{"compound": "η-AuSn4", "space_group": "Ccce", "method": "OFR2", "ΔEf [eV/atom]": -0.03, "lab value": "AuSn4 (phase not stated): formation enthalpy -9.25 kcal/mol (298.15 K)"}
{"compound": "Sc₂NbZn", "space_group": "P4/mmm, tetragonal", "method": "DFT (PBEsol)", "ΔEf [eV/atom]": -0.10}
{"compound": "RuNiAg2", "space_group": "Fm-3m", "method": "PET-OMat-S (machine-learned potential)", "ΔEf [eV/atom]": 0.64}
{"compound": "Ca₄CuZn", "space_group": "P4/mmm, tetragonal", "method": "hybrid DFT (HSE06)", "remark": "doubtful: it includes the strain energy of another functional's geometry", "ΔEf [eV/atom]": -0.06}
{"compound": "TlRhF₆", "space_group": "R3̄, rhombohedral", "method": "rev-vdW-DF2", "ΔEf [eV/atom]": -1.65}
{"compound": "ZrCu₂Ga", "space_group": "P4/mmm, tetragonal", "method": "DFT (PBEsol)", "ΔEf [eV/atom]": -0.19}
{"compound": "MgRh₂PdB", "space_group": "P4/mmm, tetragonal", "method": "DFT (PBEsol)", "ΔEf [eV/atom]": -0.41}
{"compound": "Ir2InGa", "space_group": "P4/mmm", "method": "DFT (r2SCAN)", "ΔEf [eV/atom]": -0.30}